Ag5Pd in Cmmm, #65, under biaxial strain of +2.4% in the (100) plane / PBEsol / density of states N(E) averaged over approximately E_F ± 0.2 eV: 0.289 states/eV per atom / total energy per atom referenced to zero strain: 5.793 meV atom⁻¹ / mean in-plane stress σ_∥ (positive = tensile): 2.159 GPa
WMoCrC3 in P-6 / PET-OMat-S (machine-learned potential) / volume per atom: 9.8 Å3/atom
Li5Pd in P-62m / RPA@r2SCAN / formation energy per atom: -0.16 eV per atom
H4TeY2 in R-3m, #166 / r2SCAN+D3(BJ) / static relative permittivity: 17.0
CdO6SiY2 in R-3, #148, fixed CdLa2SiO6 cell / HSE06 (remark: without LO-TO splitting) / highest-frequency Γ mode without LO–TO splitting: 695 cm^-1
PbS5Sr4 in I4/mmm, #139 / PBEsol / calculated E_g: 1.31 eV
PtPdAl2 in Fm-3m / vdW-DF-cx / density of states N(E) averaged over approximately E_F ± 0.2 eV: 0.322 states/eV per atom / average v_F: 9.964 10⁵ m/s
Zr3NiO in Cmcm / HSE06 / volume per atom: 15.9 Å3/atom
AgCuSb2 in Amm2, #38 / HSE06 / density of states N(E) averaged over approximately E_F ± 0.2 eV: 0.335 states/eV per atom / average v_F: 8.122 10⁵ m/s
B6HfZr2 in P6/mmm, #191 / PBEsol / formation energy per atom: -1.08 eV per atom
N3TiZr2 in P63/mmc, #194 / r2SCAN / calculated E_g: 0.00 eV
orthorhombic lanthanum yttriate / r2SCAN+D3(BJ)-ATM / calculated min. direct gap: 5.014 eV